{"compound": "ZrPd2Si2", "space_group": "Cmc2_1", "method": "HSE06", "computed band gap [eV]": 0.0}
{"compound": "ScI2Br", "space_group": "Immm", "method": "HSE06", "computed band gap [eV]": 2.6}